Computed values

V5Sn [Cmmm] | PBEsol | B0: 182 GPa
La2Ni2GeAs [P-6m2], neutral Ge-on-As antisite, 24-atom cell, from the pure elements | HSE06 (remark: doubtful: it includes the strain energy of another functional's geometry) | formation energy E_f: 1.5 eV